crystal & symmetry & theory & result \\
\hline
LiFePO4 & I-4 & HSE06 & computed E_g 3.71 eV \\
Ga2AsN & No. 115 & r2SCAN & D_calc 5.767 g/cm^3; mean nearest-neighbor separation 2.138 Å; cell parameter a 3.604 Å; length of lattice vector c 5.063 Å; average distance from the N site to its 4 nearest neighbors 2.063 Å \\